crystal, system, theory, remark, result
an O vacancy with added NH near the interface of amorphous SiO2 on amorphous InGaZnO4, 6.4 Å into the amorphous InGaZnO4 from interface 1, TASK, one site in one model; a metastable level in HSE06; the glass itself may hold the carrier; the passivant doesn't stay bonded at the defect; includes a wider rearrangement of the stack; an unsure charge correction; the same calculation in HSE06 missed its lab check, transition level above valence band of amorphous InGaZnO4 (+3/+2) 1.63 eV
an O vacancy with added N near the interface of amorphous Al2O3 on amorphous InGaZnO4, 0.2 Å into the amorphous InGaZnO4 from interface 1, HSE, one site in one model; a metastable level; the glass itself may hold the carrier; includes a wider rearrangement of the stack; this method missed its lab check, transition level above valence band of amorphous InGaZnO4 (+4/+3) 2.15 eV